tetragonal ordered Sn0.3Si0.7 [#119] by PBEsol → N(E) within ~0.2 eV of EF 0.147 states/eV per atom